Calculated properties

[DFT (PBE)] SrMgOS (R3m), at 8 GPa: hole mass (harmonic mean over directions) = 0.632 m_e